Compound; Symmetry; Case; Method; Remark; Result
L12 PtFe3; -; Si_Fe, site fraction 1/24; PBEsol; doubtful; net spin moment of the cell 60 μB
KNaSn2Cl6; R3; neutral Cl vacancy (site 1 of 2), 30-atom cell; LDA; -; "net spin moment of the cell 1 μB; largest spin moment on one atom 0.811 μB"
CoFe6Si; P4/mmm, no. 123; neutral V_Si, supercell size: 32 atoms, reference: pure elements; r2SCAN; -; formation energy 2.74 eV
Sr2SeBr2; -; Cl_Br in a sheet, site fraction 1/14; HSE06; doubtful; electron affinity 2.86 eV
Ga3ZnZr2; R-3m, no. 166; neutral Zn_Ga, supercell size: 24 atoms, reference: pure elements; BEEF-vdW; doubtful: it includes the strain energy of another functional's geometry; formation energy 0.16 eV
Y8FeSb3TeSe3; C2/m; -; PBEsol; -; "density of states within about 0.4 eV of the Fermi level 0.536 states/eV per atom; energy of mixing from Y8FeSb3Te4 and Y8FeSb3Se4 in the R-3m structure 22.44 meV/atom"
ordered Mg0.5Zn0.5Te; Pna2_1, no. 33; -; r2SCAN; -; volume 31.2 Å³/atom
InFe7CN; F-43m, no. 216; -; PBEsol; -; net magnetic moment 1.02 μB/atom
Ni7Pd2Fe; P2/m, no. 10; Co_Pd, site fraction 1/6; r2SCAN; -; "lattice constant a 6.189 Å; lattice constant b 2.566 Å; lattice constant c 7.498 Å; mean distance from the doped site to its 12 nearest neighbours 2.535 Å; change in volume per atom -1.379 %"
MnNiSe2; P-3m1; (10-10) surface, 9.4 Å film; PBEsol; -; "density of states within about 0.2 eV of the Fermi level 0.480 states/eV per atom; spin polarisation near the Fermi level 24.40 %; largest spin moment on one atom 3.603 μB"
ZrPdSb; Pnma; -; r2SCAN; -; density of states within about 0.4 eV of the Fermi level 0.462 states/eV per atom
AlIr2Mo(110) slab; P4/mmm, no. 123; film thickness 4.0 Å; r2SCAN; -; work function 4.87 eV
ordered W0.25Mo0.75S0.5Te1.5; Pmm2, no. 25; neutral S_Te (site 1 of 3), supercell size: 24 atoms, reference: pure elements; HSE06; doubtful: it includes the strain energy of another functional's geometry; formation energy -0.88 eV
AgMg2O6I; R3, no. 146; Cd_Ag, site fraction 1/4; r2SCAN; -; "lattice constant a 5.310 Å; lattice constant c 14.51 Å; mean distance from the doped site to its 3 nearest neighbours 2.215 Å; change in volume per atom 0.188 %"
PbMgSSe; P-6m2, no. 187; Sb_S (next to 6 Mg), site fraction 1/8; TASK; -; "net spin moment of the cell 1.017 μB; largest spin moment on one atom 0.290 μB"
VTa2Na9Te12; P3m1, no. 156; -; HSE06; -; theoretical band gap 1.18 eV